First-principles data

formula, system, theory, remark, piezoelectric constant e33 [C/m²], piezoelectric constant e31 [C/m²], piezoelectric constant e32 [C/m²], piezoelectric constant e15 [C/m²], piezoelectric constant e24 [C/m²]
polar orthorhombic (Pca21) ZrO2 with Sr on 3.12% of the cation sites and Nb on 6.25% of the cation sites, "zero stress, single Zr29Nb2SrO64 SQS, single domain, axis 1 ∥ long axis, axis 3 ∥ P (fluorite reference)", r²SCAN, not checked against measurements, -1.56, -2.33, -2.02, -0.31, 0.83